DFT results

PBE+D3(BJ) gives substitutional chlorine on the selenium site (Cl_{Se}) (site 3 of 3) in TiHfSSe3 (space group P3m1) (sublattice concentration 1/12) a DOS near EF (about ±0.4 eV) of 0.264 states/eV per atom. DFT (LDA) gives a neutral missing indium atom (v_{In}) in rock salt indium(III) phosphide (32 atoms/cell) (remark: doubtful) a DOS near EF (about ±0.4 eV) of 0.532 states/eV per atom.